{"compound": "NO adsorbed on the Hf/N-terminated HfN(100) surface", "method": "optB88-vdW//rev-vdW-DF2", "remark": "the same calculation in rev-vdW-DF2 missed its lab check", "adsorption energy E_ads (negative = bound) [eV]": -3.13, "formation energy taking NH3(g), H2O(g) and H2(g) as reference states [eV]": 0.96}
{"compound": "HCOOH* → COOH* + H* on Ru(0001) precovered with 1.3 hfac nm⁻²", "system": "1.59 nm² cell, hfac: hexafluoroacetylacetonate", "method": "harmonic transition-state theory on optB88-vdW//rev-vdW-DF2", "remark": "the same calculation in rev-vdW-DF2 missed its lab check on clean surfaces' barriers", "log10 k_b (s⁻¹ per site, unit coverages) at 300 °C": 4.6}
{"compound": "fragmentation of Si(CH3)3(OC(CH3)(CHC(CH3)(O))) adsorbed on Co(0001) into the surface species Si(CH3)3 and 2,4-pentanedionate", "system": "acac: acetylacetonate", "method": "r2SCAN+rVV10//rev-vdW-DF2", "remark": "the same calculation in rev-vdW-DF2 missed its lab check", "activation barrier relative to the adsorbed reactant [eV]": 1.08, "apparent activation energy relative to the gas-phase reactant [eV]": -1.20}
{"compound": "a bilayer of boron phosphide on WSSe (S-W-Se from the bottom) in AbA Ba stacking", "system": "sites lettered from the bottom, anions in capitals, strained to a common lattice", "method": "rev-vdW-DF2", "remark": "not checked against measurements; sensitive to the choice of valence shells", "van der Waals gap (distance between facing atomic planes) [Å]": 3.544}
{"compound": "oxygen interstitial near the heterointerface of an amorphous Al2O3 film on amorphous InGaZn4O7", "system": "4.3 Å into the amorphous InGaZn4O7 from interface 1, bonded to 1 Ga + 1 In + 2 Zn at charge 0, bonded to 2 Al + 1 In + 1 Zn at charge -2, Fermi level at the VBM of amorphous InGaZn4O7, against O2 molecules", "method": "HISS", "remark": "one site in one model; its depth differs with its charge; not checked against measurements", "formation energy of the defect with charge q = -1 [eV]": 3.88}
{"compound": "interstitial B at the coincidence interface of C54 TiSi2(001) with N-terminated TiN(111)", "system": "one solute atom per 1.38 nm², matched at 7:19 surface cells, rotated by 4.2°, TiN strained by -3.1% and -3.6%, with a the shortest axis and c the longest", "method": "RPBE", "remark": "the same calculation in r2SCAN missed its lab check; an idealized interface, with no sites tried inside the TiN; may depend strongly on the coverage; the host has moments that may be an artifact; the conductor would break within itself first; the fracture surfaces are metastable", "Δ(2γ_int) per solute atom in the Rice-Wang model, solute on the TiSi2 fracture surface (negative = embrittling) [eV]": -0.18}
{"compound": "Al4Sb3As", "space_group": "P-43m", "system": "Zn on Al's site, an ordered alloy", "method": "r2SCAN+rVV10", "unpaired electron count at charge 0": 1, "unpaired electron count at charge -1": 0.0, "local magnetic moment on the Zn atom in charge state 0, within its PAW sphere [μ_B]": 0.04}
{"compound": "amorphous indium-zinc oxide (1:2 In:Zn)", "system": "O atom (bonded to 2 In and 2 Zn; 3.68 Å from the defect) at interstitial H (charge -1; as a hydroxyl; nearest metals Zn at 2.5 Å, Zn at 2.6 Å, Zn at 2.6 Å, In at 2.7 Å and In at 2.7 Å)", "method": "HSE06 on r2SCAN geometries", "remark": "such values missed their lab check; a learned potential made the glass; it may ionize in a larger cell; metals trap two of the electrons, and in HSE06 such forms are almost never as stable as charge +1; includes a lasting rearrangement of the glass", "¹⁷O C_Q [MHz]": -2.10}